Relaxed structures from a DFT study of interstitial H in amorphous In-Si oxide (In:Si = 14:1)

They can include metastable forms and reference structures, such as a clean host or a free molecule. Learned potentials proposed many of the starting structures, and made any amorphous part.

A periodic cell (HIn56O92Si4, charge +1), relaxed in r2SCAN:
153
Lattice="12.5791 0 0 0 12.5791 0 0 0 12.5791" pbc="T T T"
In 2.233 10.57 0.12
O 2.919 5.005 0.19
O 0.193 9.916 0.179
O 7.523 6.692 0.308
O 6.138 8.962 0.287
In 0.192 1.199 0.508
O 10.66 1.742 0.673
In 7.632 0.554 0.775
O 11.912 4.59 0.842
O 1.757 2.584 0.914
In 9.645 3.608 0.873
O 5.452 0.208 0.96
In 3.597 1.437 0.954
O 7.799 2.611 1.147
H 8.46 5.819 1.154
O 3.671 7.292 1.214
O 7.459 10.833 1.337
O 9.426 5.625 1.378
O 4.524 3.321 1.524
In 0.004 6.54 1.544
O 10.941 7.886 1.463
In 5.223 10.707 1.602
O 10.645 11.177 1.665
In 6.207 7.301 1.765
O 3.095 10.275 1.947
In 12.088 9.666 2.242
In 6.425 3.491 2.433
O 12.493 1.58 2.582
In 10.455 0.961 2.696
O 1.348 5.178 2.668
O 0.935 8.098 2.749
O 3.004 0.79 2.805
In 3.423 4.861 2.784
O 5.41 5.576 2.803
O 5.21 8.812 2.813
O 8.483 0.205 2.876
In 11.99 3.901 2.942
In 3.076 8.33 2.975
In 9 10.666 2.957
O 10.063 3.047 3.071
In 9.779 7.15 3.326
O 7.739 7.441 3.292
O 0.758 11.139 3.287
O 11.512 5.971 3.441
In 3.053 11.557 3.631
In 1.651 2.032 3.676
O 7.704 4.528 3.732
O 10.495 9.304 3.746
O 5.233 11.464 3.668
O 6.152 2.012 3.915
O 3.192 3.375 4.398
In 0.769 6.487 4.423
O 2.931 6.628 4.384
O 11.206 12.438 4.431
In 6.83 0.103 4.462
O 3.287 9.754 4.632
O 7.677 10.538 4.607
Si 0.132 11.857 4.591
O 0.418 3.398 4.71
In 6.628 6.058 4.654
In 5.718 9.55 4.693
In 8.776 3.297 4.944
O 1.326 0.341 5.079
O 9.754 7.458 5.547
In 5.027 2.571 5.593
O 5.578 7.641 5.553
O 0.359 8.167 5.638
In 11.026 9.127 5.831
O 0.045 10.788 5.82
O 10.322 2.263 5.872
O 5.146 4.748 5.91
O 9.873 4.882 5.884
In 1.828 9.726 6.027
O 8.354 0.21 6.076
In 2.105 3.89 6.213
O 5.587 0.523 6.298
O 0.234 5.517 6.276
In 3.938 6.636 6.338
In 10.452 0.328 6.415
O 7.247 3.034 6.418
In 11.58 3.784 6.494
O 7.686 6.088 6.587
Si 9.309 6.255 6.558
O 5.925 10.042 6.728
In 8.011 10.67 6.838
O 10.124 10.809 6.823
O 3.378 2.248 7.014
In 1.593 0.681 7.237
O 0.708 2.705 7.249
O 2.606 8.266 7.237
O 2.659 11.307 7.338
O 2.529 5.504 7.44
In 7.31 1.287 7.603
In 0.582 7.129 7.552
In 6.376 4.653 7.679
O 12.085 0.161 7.831
In 4.898 11.559 7.751
O 9.973 6.452 8.033
O 11.579 8.734 7.973
O 8.178 8.89 8.011
In 6.152 8.288 8.134
O 5.071 6.447 8.206
O 7.101 11.88 8.409
In 11.563 10.822 8.503
O 11.226 3.837 8.62
O 6.072 2.57 8.786
In 2.537 9.512 8.979
O 4.606 9.658 9.078
In 3.987 2.132 9.17
O 1.86 1.393 9.267
In 0.47 3.108 9.3
O 7.702 4.716 9.305
In 9.784 8.325 9.257
O 4.339 0.066 9.402
O 8.974 1.349 9.373
O 1.408 7.478 9.417
In 3.006 5.835 9.461
In 9.784 4.884 9.552
O 0.795 10.597 9.612
O 4.037 4.098 9.882
O 9.975 10.624 9.874
In 8.264 12.003 10.133
O 6.439 7.931 10.224
O 1.288 4.725 10.286
In 1.095 12.51 10.444
In 7.425 2.855 10.482
O 9.186 6.608 10.613
In 7.048 6.126 10.909
In 10.383 1.506 11.083
In 0.525 8.444 11.101
O 11.069 8.419 11.052
In 4.822 8.958 11.096
O 2.53 9.218 11.134
O 12.443 2.408 11.198
O 3.823 6.877 11.195
O 6.893 10.799 11.247
O 6.972 0.985 11.282
O 9.435 3.473 11.257
In 5.183 12.505 11.301
O 11.839 12.456 11.41
O 4.093 1.833 11.511
O 6.458 4.306 11.723
In 4.499 3.857 11.931
In 10.669 10.743 12.047
O 9.209 12.391 12.01
O 4.314 10.791 12.138
In 0.996 4.065 12.231
O 1.906 0.024 12.407
O 8.904 9.352 12.352
Si 2.924 6.626 12.536
O 1.301 6.948 12.457
In 9.648 7.381 12.481
Si 7.417 9.934 12.508

A periodic cell (HIn56O92Si4, charge +1), relaxed in r2SCAN:
153
Lattice="12.5791 0 0 0 12.5791 0 0 0 12.5791" pbc="T T T"
In 2.226 10.567 0.133
O 2.941 5.007 0.213
O 0.153 9.919 0.158
O 7.309 6.562 0.321
O 6.169 8.915 0.316
In 0.189 1.228 0.513
O 10.648 1.804 0.689
In 7.629 0.564 0.798
H 7.996 5.976 0.786
O 1.77 2.588 0.912
In 9.613 3.698 0.895
O 11.944 4.603 0.85
O 5.46 0.2 0.982
In 3.596 1.428 0.975
O 7.795 2.627 1.162
O 3.709 7.29 1.243
O 9.406 5.726 1.281
O 7.482 10.799 1.357
O 4.531 3.309 1.543
O 10.998 7.907 1.469
In 0.026 6.537 1.564
In 5.238 10.702 1.619
O 10.656 11.215 1.702
In 6.104 7.296 1.825
O 3.089 10.273 1.955
In 12.08 9.661 2.261
In 6.428 3.49 2.464
O 12.488 1.596 2.588
In 10.444 0.973 2.69
O 1.353 5.171 2.697
O 2.994 0.791 2.825
In 3.413 4.832 2.817
O 0.941 8.101 2.773
O 5.178 8.837 2.85
O 8.473 0.204 2.888
In 11.989 3.894 2.944
O 5.386 5.548 2.862
In 3.056 8.334 3.005
In 8.998 10.66 2.983
O 10.055 3.059 3.089
In 9.728 7.065 3.226
O 7.694 7.441 3.288
O 0.752 11.141 3.288
O 11.506 5.958 3.446
In 3.049 11.554 3.639
In 1.635 2.018 3.709
O 7.718 4.536 3.748
O 10.475 9.294 3.741
O 5.228 11.467 3.681
O 6.143 2.004 3.932
O 3.183 3.354 4.425
In 0.755 6.473 4.447
O 2.922 6.626 4.408
O 11.2 12.443 4.433
In 6.829 0.097 4.476
O 7.665 10.536 4.629
Si 0.119 11.849 4.595
O 0.408 3.396 4.728
In 6.63 6.058 4.675
In 5.705 9.557 4.724
O 3.275 9.764 4.654
In 8.78 3.283 4.956
O 1.314 0.327 5.097
O 9.737 7.426 5.516
In 5.015 2.552 5.61
O 5.577 7.642 5.584
O 0.351 8.155 5.653
In 11.002 9.094 5.821
O 0.024 10.771 5.815
O 10.317 2.245 5.899
O 5.138 4.735 5.92
O 9.87 4.859 5.904
In 1.809 9.721 6.042
O 8.354 0.194 6.091
In 2.097 3.881 6.237
O 5.583 0.504 6.316
O 0.233 5.505 6.304
In 10.455 0.307 6.426
O 7.24 3.008 6.419
In 3.932 6.63 6.352
In 11.574 3.771 6.512
O 7.681 6.075 6.595
Si 9.305 6.243 6.551
O 5.92 10.04 6.754
O 10.121 10.788 6.845
In 8.009 10.661 6.854
O 3.37 2.232 7.035
O 2.613 8.265 7.239
In 1.583 0.668 7.259
O 0.701 2.69 7.268
O 2.647 11.295 7.364
O 2.534 5.493 7.457
In 7.307 1.265 7.612
In 0.585 7.124 7.572
In 6.374 4.626 7.666
In 4.893 11.551 7.775
O 12.082 0.131 7.851
O 9.965 6.443 8.031
O 11.575 8.716 7.968
O 8.176 8.881 8.026
In 6.148 8.279 8.14
O 5.075 6.429 8.229
O 7.113 11.866 8.438
In 11.559 10.79 8.521
O 11.226 3.839 8.64
O 6.061 2.537 8.789
In 2.544 9.504 8.991
O 4.611 9.65 9.097
In 3.979 2.115 9.19
O 1.852 1.385 9.289
In 0.475 3.116 9.316
O 7.704 4.671 9.272
In 9.78 8.287 9.259
O 4.329 0.046 9.428
O 8.978 1.333 9.404
O 1.448 7.482 9.423
In 3.026 5.833 9.475
In 9.776 4.886 9.562
O 0.79 10.577 9.637
O 4.03 4.081 9.905
O 10.015 10.571 9.956
O 6.439 7.922 10.232
In 8.279 11.978 10.165
O 1.297 4.74 10.293
In 7.435 2.816 10.468
In 1.088 12.496 10.459
O 9.085 6.588 10.619
In 6.983 6.076 10.829
O 11.125 8.166 10.97
In 10.381 1.544 11.114
In 0.546 8.43 11.109
In 4.843 8.958 11.117
O 12.443 2.436 11.213
O 3.852 6.876 11.217
O 2.543 9.222 11.156
O 6.974 0.954 11.295
O 9.421 3.492 11.261
O 6.942 10.741 11.277
In 5.184 12.491 11.322
O 11.838 12.493 11.439
O 4.097 1.812 11.532
O 6.456 4.261 11.678
In 4.502 3.834 11.953
O 9.21 12.407 12.043
In 10.669 10.804 12.117
In 1.013 4.08 12.237
O 4.337 10.774 12.166
O 1.903 0.017 12.421
In 9.782 7.309 12.445
O 8.949 9.273 12.407
O 1.342 6.966 12.492
Si 7.459 9.877 12.542
Si 2.957 6.627 12.56

A periodic cell (HIn56O92Si4, charge +1), relaxed in HSE06:
153
Lattice="12.5791 0 0 0 12.5791 0 0 0 12.5791" pbc="T T T"
O 0.153 9.915 0.142
In 2.228 10.563 0.129
O 2.918 4.999 0.158
O 7.247 6.494 0.334
O 6.183 8.913 0.323
In 0.182 1.235 0.516
O 10.641 1.826 0.708
In 7.616 0.567 0.797
H 7.995 5.983 0.781
O 1.763 2.573 0.855
In 9.578 3.705 0.904
O 11.976 4.625 0.873
O 5.454 0.188 0.993
In 3.592 1.445 1
O 7.776 2.622 1.186
O 9.41 5.738 1.235
O 3.702 7.264 1.245
O 7.498 10.792 1.359
O 11.026 7.894 1.462
O 4.512 3.325 1.558
In 0.063 6.544 1.582
In 5.254 10.69 1.609
O 10.659 11.187 1.69
In 6.114 7.289 1.837
O 3.103 10.263 1.935
In 12.086 9.66 2.245
In 6.4 3.455 2.49
O 12.492 1.628 2.586
In 10.441 1.024 2.705
O 1.38 5.185 2.718
O 2.955 0.798 2.829
O 0.956 8.116 2.776
O 5.185 8.838 2.839
O 8.489 0.213 2.886
In 11.996 3.916 2.944
In 3.424 4.846 2.889
O 5.385 5.547 2.875
In 3.069 8.327 3.004
In 9.01 10.685 2.981
O 10.063 3.095 3.09
In 9.763 7.099 3.209
O 7.728 7.398 3.268
O 0.752 11.159 3.266
O 11.527 5.979 3.449
In 3.058 11.549 3.597
O 10.474 9.303 3.727
O 5.23 11.455 3.677
In 1.614 2.015 3.754
O 7.683 4.48 3.767
O 6.083 1.971 3.944
O 2.923 6.638 4.432
O 11.204 12.45 4.415
In 6.82 0.093 4.486
O 3.161 3.353 4.46
In 0.768 6.474 4.465
O 3.258 9.778 4.632
O 7.664 10.546 4.624
Si 0.121 11.852 4.577
O 0.398 3.419 4.73
In 6.646 6.051 4.653
In 5.711 9.558 4.719
In 8.803 3.31 4.982
O 1.293 0.335 5.11
O 9.77 7.439 5.512
O 5.564 7.629 5.495
In 5.015 2.55 5.636
O 0.354 8.159 5.654
In 11.016 9.108 5.804
O 0.032 10.761 5.779
O 10.33 2.251 5.896
O 5.156 4.715 5.923
O 9.921 4.874 5.886
In 1.819 9.732 6.034
O 8.352 0.193 6.096
O 5.589 0.497 6.331
In 2.116 3.89 6.277
O 0.285 5.51 6.333
In 10.449 0.305 6.395
O 7.266 2.997 6.428
In 3.974 6.636 6.368
In 11.599 3.771 6.511
O 7.721 6.059 6.54
Si 9.337 6.249 6.531
O 5.928 10.025 6.76
O 10.118 10.786 6.824
In 8.012 10.66 6.856
O 3.371 2.224 7.046
O 2.597 8.286 7.249
In 1.566 0.655 7.27
O 0.715 2.697 7.279
O 2.657 11.301 7.356
O 2.602 5.494 7.475
In 7.294 1.258 7.612
In 6.42 4.648 7.636
In 0.583 7.161 7.567
O 12.062 0.116 7.809
In 4.901 11.546 7.779
O 9.961 6.44 8.024
O 11.569 8.731 7.957
O 8.183 8.899 8.06
O 5.177 6.453 8.172
In 6.168 8.307 8.2
O 7.136 11.864 8.437
In 11.543 10.796 8.517
O 11.21 3.836 8.628
O 6.056 2.541 8.78
In 2.542 9.516 8.99
O 4.607 9.654 9.111
In 3.978 2.111 9.179
In 9.798 8.271 9.247
O 1.824 1.36 9.293
In 0.437 3.09 9.321
O 7.711 4.667 9.264
O 4.361 0.061 9.423
O 8.965 1.335 9.44
O 1.429 7.478 9.419
In 2.929 5.795 9.518
In 9.768 4.876 9.559
O 0.789 10.605 9.601
O 3.939 4.05 9.926
O 10.034 10.588 9.975
In 8.276 11.983 10.177
O 1.215 4.732 10.287
O 6.412 7.899 10.268
In 7.425 2.802 10.45
In 1.065 12.487 10.476
O 9.084 6.578 10.619
In 6.996 6.061 10.837
O 11.145 8.113 10.931
In 10.359 1.555 11.143
In 0.549 8.426 11.113
In 4.836 8.953 11.128
O 2.525 9.247 11.138
O 12.406 2.438 11.212
O 3.81 6.889 11.2
O 6.958 0.949 11.304
O 9.399 3.493 11.271
O 6.97 10.732 11.284
In 5.171 12.498 11.334
O 11.827 12.512 11.463
O 4.095 1.795 11.563
O 6.414 4.24 11.614
In 4.482 3.818 11.953
In 10.659 10.836 12.129
O 9.199 12.425 12.055
In 0.992 4.074 12.23
O 4.349 10.766 12.159
In 9.827 7.306 12.423
O 8.961 9.253 12.415
O 1.878 12.573 12.418
O 1.342 6.982 12.5
Si 7.476 9.866 12.547
Si 2.949 6.618 12.557

A periodic cell (HIn56O92Si4, charge +1), relaxed in r2SCAN:
153
Lattice="12.5791 0 0 0 12.5791 0 0 0 12.5791" pbc="T T T"
In 2.252 10.562 0.118
O 2.898 4.963 0.21
O 0.223 9.905 0.197
O 7.532 6.671 0.323
O 6.136 8.944 0.296
In 0.193 1.083 0.543
O 10.697 1.746 0.701
In 7.641 0.545 0.79
In 9.662 3.592 0.886
O 11.916 4.593 0.882
O 5.463 0.205 0.976
In 3.613 1.434 0.997
O 1.696 2.546 1.101
O 7.818 2.603 1.17
H 8.476 5.793 1.191
O 3.668 7.231 1.251
O 7.459 10.818 1.349
O 9.444 5.608 1.401
O 4.531 3.325 1.536
In 0.015 6.566 1.537
O 10.942 7.893 1.47
In 5.229 10.708 1.622
O 10.635 11.13 1.659
In 6.213 7.288 1.775
O 3.101 10.283 1.96
In 12.099 9.668 2.257
In 6.434 3.485 2.446
O 12.549 1.098 2.606
In 10.475 0.929 2.724
O 1.341 5.207 2.694
In 3.428 4.876 2.805
O 5.428 5.562 2.822
O 0.954 8.101 2.752
O 5.217 8.803 2.82
O 8.493 0.197 2.886
O 3.08 0.796 2.866
In 11.94 4.028 3.003
In 3.092 8.34 2.981
In 9.002 10.659 2.972
O 10.112 3.021 3.091
O 7.735 7.437 3.307
In 9.774 7.194 3.354
O 0.781 11.029 3.389
In 1.605 2.031 3.549
O 11.515 6.047 3.469
O 7.726 4.514 3.743
O 5.241 11.45 3.686
In 3.047 11.552 3.663
O 10.503 9.303 3.771
O 6.159 2.006 3.927
O 3.154 3.376 4.383
In 0.8 6.536 4.42
O 2.958 6.634 4.395
In 6.831 0.092 4.477
O 11.17 12.377 4.49
O 7.684 10.524 4.622
Si 0.125 11.855 4.617
O 0.36 3.309 4.66
In 6.636 6.042 4.668
In 5.722 9.537 4.708
O 3.306 9.743 4.654
In 8.778 3.286 4.972
O 1.325 0.343 5.08
In 5.006 2.561 5.584
O 9.752 7.469 5.574
O 5.593 7.63 5.577
O 0.358 8.174 5.659
O 10.304 2.255 5.924
O 5.146 4.735 5.913
O 9.9 4.887 5.873
In 11.031 9.139 5.859
O 0.047 10.809 5.891
In 1.828 9.736 6.034
O 8.351 0.198 6.091
In 2.095 3.886 6.19
O 0.273 5.484 6.234
O 5.582 0.518 6.31
O 7.246 3.027 6.432
In 3.946 6.623 6.359
In 10.449 0.316 6.456
In 11.582 3.77 6.51
O 7.7 6.06 6.595
Si 9.321 6.248 6.567
O 5.929 10.036 6.743
In 8.011 10.659 6.857
O 10.119 10.8 6.868
O 3.379 2.255 7.014
In 1.59 0.68 7.221
O 0.712 2.71 7.247
O 2.602 8.261 7.243
O 2.671 11.305 7.354
O 2.526 5.49 7.46
In 0.604 7.104 7.548
In 7.299 1.276 7.608
In 6.378 4.637 7.692
In 4.901 11.551 7.768
O 12.085 0.171 7.882
O 9.986 6.436 8.042
O 11.589 8.72 7.995
O 8.181 8.874 8.027
In 6.158 8.273 8.142
O 5.084 6.429 8.215
O 7.103 11.876 8.426
In 11.577 10.813 8.524
O 11.255 3.846 8.639
O 6.079 2.563 8.801
In 2.546 9.507 8.981
O 4.614 9.647 9.086
In 3.99 2.128 9.164
O 1.873 1.388 9.253
In 0.49 3.097 9.316
O 7.718 4.704 9.317
In 9.794 8.32 9.269
O 4.35 0.069 9.419
O 8.986 1.345 9.403
O 1.406 7.446 9.428
In 2.988 5.81 9.49
In 9.798 4.877 9.568
O 0.808 10.585 9.632
O 4.049 4.087 9.889
O 9.974 10.615 9.886
O 6.438 7.913 10.235
In 8.267 11.999 10.152
O 1.298 4.684 10.352
In 1.094 12.519 10.438
In 7.449 2.84 10.488
O 9.2 6.603 10.625
In 7.058 6.112 10.92
In 10.402 1.485 11.115
In 0.537 8.442 11.104
O 11.078 8.43 11.078
In 4.826 8.944 11.104
O 2.553 9.199 11.133
O 12.502 2.348 11.226
O 3.831 6.838 11.225
O 6.97 0.983 11.301
O 9.465 3.463 11.271
O 6.894 10.793 11.261
In 5.177 12.51 11.323
O 11.844 12.417 11.424
O 4.061 1.833 11.551
O 6.473 4.288 11.731
In 4.512 3.851 11.939
O 9.217 12.386 12.03
In 10.665 10.704 12.05
O 4.327 10.782 12.151
In 0.992 3.989 12.296
O 1.937 0.018 12.39
O 8.894 9.332 12.354
O 1.312 6.946 12.465
In 9.645 7.367 12.5
Si 7.411 9.921 12.518
Si 2.922 6.588 12.557

A periodic cell (HIn56O92Si4, charge +1), relaxed in HSE06:
153
Lattice="12.5791 0 0 0 12.5791 0 0 0 12.5791" pbc="T T T"
O 2.897 4.977 0.149
In 2.239 10.55 0.131
O 0.211 9.888 0.187
O 7.532 6.681 0.318
O 6.146 8.956 0.306
In 0.187 1.179 0.538
O 10.659 1.736 0.715
In 7.623 0.538 0.788
O 1.753 2.546 0.884
In 9.62 3.583 0.898
O 11.95 4.587 0.884
O 5.447 0.182 0.986
In 3.599 1.44 0.995
H 8.482 5.804 1.141
O 7.785 2.585 1.19
O 3.658 7.246 1.235
O 9.442 5.596 1.345
O 7.472 10.819 1.352
O 10.957 7.852 1.471
O 4.514 3.325 1.558
In 0.034 6.528 1.575
In 5.239 10.683 1.609
O 10.647 11.109 1.654
In 6.242 7.288 1.788
O 3.114 10.249 1.944
In 12.101 9.646 2.241
In 6.407 3.44 2.478
O 12.502 1.593 2.604
In 10.457 1.005 2.744
O 1.384 5.18 2.703
O 2.978 0.784 2.83
O 5.425 5.567 2.815
O 0.951 8.093 2.768
O 5.226 8.798 2.814
O 8.509 0.198 2.893
In 3.445 4.866 2.867
In 12.005 3.908 2.96
In 3.096 8.308 2.989
In 9.019 10.676 2.969
O 10.079 3.07 3.091
In 9.822 7.168 3.339
O 7.785 7.386 3.29
O 0.764 11.143 3.282
O 11.541 5.976 3.463
In 3.065 11.536 3.607
In 1.642 2.018 3.738
O 5.239 11.439 3.682
O 7.677 4.461 3.768
O 10.506 9.302 3.754
O 6.102 1.966 3.946
O 3.18 3.366 4.448
O 2.944 6.625 4.425
O 11.216 12.425 4.43
In 6.828 0.085 4.491
In 0.793 6.475 4.454
In 6.65 6.039 4.646
O 3.275 9.751 4.625
O 7.684 10.534 4.615
Si 0.142 11.846 4.591
O 0.419 3.407 4.729
In 5.731 9.538 4.702
In 8.808 3.315 4.99
O 1.312 0.335 5.107
O 5.569 7.615 5.476
In 5.035 2.557 5.635
O 9.8 7.456 5.559
O 0.369 8.158 5.655
In 11.048 9.132 5.834
O 0.064 10.765 5.805
O 10.348 2.254 5.875
O 5.178 4.716 5.923
O 9.938 4.883 5.886
In 1.846 9.72 6.036
O 8.358 0.198 6.1
O 5.602 0.508 6.331
In 2.133 3.89 6.271
O 0.301 5.506 6.321
In 10.452 0.315 6.401
O 7.286 3.012 6.448
In 3.993 6.625 6.376
In 11.616 3.77 6.506
O 7.739 6.058 6.544
Si 9.353 6.248 6.555
O 5.94 10.018 6.748
O 10.128 10.796 6.818
In 8.021 10.659 6.856
O 3.387 2.231 7.043
In 1.585 0.655 7.264
O 0.731 2.698 7.275
O 2.59 8.275 7.276
O 2.678 11.301 7.345
O 2.613 5.491 7.482
In 7.308 1.272 7.627
In 0.582 7.154 7.562
In 6.436 4.665 7.664
O 12.071 0.138 7.806
In 4.917 11.546 7.772
O 9.982 6.438 8.043
O 11.578 8.74 7.978
O 8.194 8.898 8.062
O 5.205 6.46 8.155
In 6.181 8.311 8.21
O 7.125 11.866 8.421
In 11.551 10.82 8.515
O 11.212 3.813 8.622
O 6.073 2.571 8.797
In 2.54 9.528 8.992
O 4.608 9.654 9.106
In 3.992 2.12 9.178
O 1.839 1.354 9.287
In 0.43 3.054 9.32
O 7.721 4.701 9.318
In 9.81 8.304 9.265
O 4.38 0.073 9.413
O 8.962 1.339 9.419
O 1.371 7.444 9.437
In 2.884 5.777 9.535
In 9.788 4.862 9.566
O 0.798 10.62 9.589
O 3.949 4.06 9.925
O 9.989 10.636 9.897
In 8.263 11.997 10.157
O 1.194 4.69 10.304
O 6.414 7.906 10.278
In 7.422 2.836 10.488
In 1.07 12.495 10.482
O 9.201 6.587 10.624
In 7.069 6.109 10.926
O 11.076 8.399 11.05
In 10.364 1.49 11.131
In 0.525 8.424 11.123
In 4.808 8.941 11.121
O 2.514 9.228 11.123
O 12.414 2.373 11.213
O 3.777 6.875 11.196
O 6.96 0.979 11.309
O 9.425 3.451 11.284
O 6.907 10.794 11.269
In 5.177 12.499 11.328
O 11.825 12.443 11.452
O 4.098 1.808 11.56
O 6.432 4.292 11.692
In 4.491 3.832 11.95
O 9.197 12.39 12.034
In 10.655 10.74 12.064
O 4.32 10.772 12.145
In 0.979 4.031 12.246
O 8.906 9.333 12.36
O 1.881 12.566 12.424
O 1.297 6.942 12.48
In 9.66 7.371 12.486
Si 7.424 9.923 12.523
Si 2.912 6.598 12.551

A periodic cell (HIn56O92Si4, charge +1), relaxed in r2SCAN:
153
Lattice="12.5791 0 0 0 12.5791 0 0 0 12.5791" pbc="T T T"
O 2.908 4.922 0.131
In 2.254 10.565 0.118
O 6.119 8.903 0.244
O 0.25 9.894 0.199
O 7.541 6.593 0.332
In 0.198 1.127 0.549
O 10.665 1.673 0.686
In 7.647 0.51 0.776
In 9.694 3.565 0.865
O 11.926 4.505 0.874
O 5.442 0.224 0.953
In 3.638 1.464 0.973
O 1.759 2.534 1.002
O 7.839 2.585 1.148
H 8.503 5.751 1.189
O 7.397 10.83 1.227
O 3.623 7.12 1.302
O 9.466 5.579 1.425
O 11.037 7.839 1.421
O 4.576 3.367 1.532
In 0.051 6.476 1.551
In 5.226 10.713 1.593
O 10.578 11.026 1.643
In 6.367 7.375 1.811
O 3.113 10.245 1.951
In 12.13 9.639 2.242
In 6.503 3.536 2.405
O 12.47 1.508 2.607
In 10.419 0.839 2.696
O 1.385 5.147 2.673
O 8.185 8.184 2.697
O 8.47 0.057 2.829
O 3.071 0.792 2.83
In 3.473 4.904 2.771
O 5.503 5.618 2.829
O 0.97 8.057 2.77
O 5.235 8.797 2.807
In 8.893 10.315 2.865
In 11.957 3.84 2.974
In 3.101 8.305 2.98
O 10.036 2.959 3.096
In 9.884 7.181 3.314
O 0.786 11.134 3.283
O 11.54 5.921 3.455
In 1.672 2.039 3.619
In 3.06 11.545 3.63
O 7.788 4.669 3.728
O 5.25 11.462 3.653
O 10.641 9.265 3.787
O 6.301 2.069 3.926
In 6.902 0.074 4.407
O 3.228 3.37 4.38
In 0.798 6.462 4.426
O 2.962 6.603 4.41
O 11.239 12.431 4.45
O 3.316 9.736 4.637
O 7.668 10.496 4.628
Si 0.161 11.849 4.593
O 0.439 3.366 4.704
In 5.7 9.554 4.704
In 6.467 5.835 4.806
In 8.778 3.293 4.938
O 1.368 0.329 5.066
O 9.675 7.45 5.525
O 5.584 7.587 5.465
In 5.032 2.505 5.562
O 0.387 8.138 5.661
In 11.045 9.096 5.849
O 0.08 10.781 5.827
O 10.308 2.265 5.924
O 9.871 4.876 5.897
O 8.38 0.201 6.05
O 5.082 4.679 5.991
In 1.845 9.711 6.027
In 2.138 3.874 6.204
O 5.613 0.496 6.25
O 0.244 5.495 6.271
In 10.473 0.313 6.408
O 7.244 3.053 6.412
In 3.915 6.684 6.382
In 11.589 3.776 6.5
O 7.65 6.043 6.626
Si 9.272 6.239 6.558
O 5.916 9.987 6.744
In 8.026 10.644 6.814
O 10.142 10.792 6.82
O 3.395 2.217 7.005
In 1.609 0.665 7.223
O 0.729 2.697 7.242
O 2.618 8.268 7.263
O 2.687 11.289 7.339
O 2.524 5.496 7.454
In 7.335 1.279 7.563
In 0.584 7.1 7.564
In 4.923 11.543 7.744
O 12.101 0.154 7.837
In 6.33 4.6 7.77
O 9.945 6.457 8.03
O 11.585 8.71 7.981
O 8.189 8.886 8.026
O 5.082 6.459 8.194
In 6.179 8.283 8.18
O 7.113 11.873 8.366
In 11.575 10.809 8.498
O 11.261 3.857 8.629
O 6.098 2.538 8.782
In 2.547 9.531 8.986
O 4.617 9.641 9.095
In 3.997 2.118 9.16
O 1.881 1.369 9.256
In 0.478 3.066 9.295
O 7.731 4.691 9.328
In 9.789 8.329 9.284
O 4.365 0.059 9.391
O 8.975 1.335 9.377
O 1.399 7.44 9.434
In 2.979 5.81 9.487
In 9.81 4.886 9.561
O 0.806 10.597 9.609
O 4.12 4.113 9.821
O 9.968 10.618 9.84
In 8.254 11.976 10.11
O 6.445 7.88 10.246
O 1.321 4.647 10.309
In 7.477 2.807 10.479
In 1.082 12.517 10.452
O 9.233 6.597 10.651
In 7.084 6.087 10.928
In 10.395 1.442 11.097
In 0.536 8.426 11.125
O 11.076 8.481 11.08
In 4.803 8.915 11.094
O 2.544 9.199 11.128
O 12.486 2.324 11.204
O 3.828 6.844 11.231
O 6.846 10.754 11.158
O 6.975 0.954 11.286
O 9.487 3.436 11.257
In 5.177 12.495 11.3
O 11.838 12.394 11.431
O 4.078 1.842 11.504
O 6.503 4.25 11.723
In 4.538 3.851 11.895
In 10.654 10.674 12.032
O 9.205 12.346 11.985
O 4.323 10.778 12.143
In 1.004 3.974 12.252
O 8.851 9.315 12.255
O 1.919 0.016 12.404
O 1.306 6.898 12.449
Si 7.369 9.9 12.426
In 9.622 7.38 12.547
Si 2.917 6.551 12.554
